1. orthorhombic B₂CrV in Amm2, #38, Mo incorporated on the vanadium sublattice, 1 in 7: rev-vdW-DF2 (remark: doubtful: it includes the strain energy of another functional's geometry) substitution energy 0.98 eV
2. tetragonal AgCuPt₄ in I4̄m2, #119: HSE06 (remark: doubtful) average DOS within approximately ±0.4 eV of the Fermi level 0.258 states/eV per atom
3. orthorhombic Au₄CuGa₂ in Pbam, #55, neutral Ga antisite on the Cu site, 28-atom cell, from the pure elements: vdW-DF3-opt2 (remark: doubtful: it includes the strain energy of another functional's geometry) defect formation enthalpy ΔHf -0.08 eV
4. monoclinic MgZr₂ in C2/m, #12, (101̄1) surface, 10.9 Å film: HSE06 average DOS within approximately ±0.2 eV of the Fermi level 0.738 states/eV per atom
5. tetragonal BSe₄Y₅ in I4/m, #87: LDA average DOS within approximately ±0.4 eV of the Fermi level 0.345 states/eV per atom
6. CuAsSe in Pnma, (100) surface, 5.8 Å film: optB88-vdW (remark: doubtful: it includes the strain energy of another functional's geometry) surface energy 0.53 J m⁻²
7. tetragonal Au₂Cu₂Sn in P4/mbm, #127, Sb incorporated on the Sn sublattice, 1 in 6: r2SCAN+SOC average DOS within approximately ±0.4 eV of the Fermi level 0.261 states/eV per atom
8. VNCl4 in P-1, O substituting for N, 1 in 6: optB88-vdW (remark: doubtful) calculated largest gap near EF 0.887 eV
9. AgP₂S₆V, Zn incorporated on the P sublattice in a sheet, 1 in 4: r2SCAN+D3(BJ)-ATM (remark: not the ground state; doubtful) ionisation energy 6.15 eV
10. CaRh2Ge2 in I4/mmm, (100) surface, 4.1 Å film: r²SCAN surface energy 1.51 J m⁻²
11. tetragonal AgNi₂Si in P4/mmm, #123, (110) surface, 9.7 Å film: LDA WF 4.91 eV
12. Zr3Co2PdAl3 in P-62m, (10-10) surface, 18.0 Å film: PBEsol surface energy 2.32 J m⁻²
13. LiPoO2Br in P21/m, (001) surface, 14.4 Å film: HSE06 ionisation energy 6.52 eV
14. trigonal CuF₆Sb in P3̄1c, #163: PBEsol average DOS within approximately ±0.4 eV of the Fermi level 0.519 states/eV per atom
15. Ga3Al3PAs5 in P1: HSE12s calculated largest gap near EF 2.012 eV, calculated E_gap (HOMO-LUMO) 2.012 eV
16. trigonal CHf₂N₄ in P3̄m1, #164, (112̄0) surface, 8.8 Å film: mTASK ionisation energy 4.73 eV
17. monoclinic Ge₂MgO₅ in C2/c, #15: BLYP+D3(BJ) (remark: doubtful: it includes the strain energy of another functional's geometry) formation energy from the elements -1.93 eV atom⁻¹
18. cubic CoCuInSc in F4̄3m, #216, neutral Cu antisite on the Sc site, 32-atom cell, from the pure elements: r²SCAN (remark: doubtful) defect formation enthalpy ΔHf 2.18 eV
19. trigonal Rh₃Zn₂Zr in P3̄m1, #164: PET-MAD-S 1.6 (machine-learned potential) mean atomic volume 14.6 Å3/atom
20. rhombohedral O₂SnV in R3̄m, #166, Pb incorporated on the Sn sublattice, 25% Pb: r²SCAN (remark: doubtful) average DOS within approximately ±0.4 eV of the Fermi level 0.445 states/eV per atom
21. Hf5TaRu6 in Immm, (001) surface, 13.6 Å film: PBEsol surface energy 2.31 J m⁻²
22. monoclinic BaMgS₄Si in P2₁/m, #11, Rb incorporated on the Ba sublattice, 1 in 4: r²SCAN calculated largest gap near EF 3.055 eV, calculated E_gap (HOMO-LUMO) 0.000 eV
23. ScInSe2 in R3m, (11-20) surface, 9.6 Å film: PBEsol EA 4.04 eV
24. trigonal SSe₃TaW in P3m1, #156: r2SCAN+D3(BJ) cell parameter a 3.341 Å, unit-cell parameter c 25.61 Å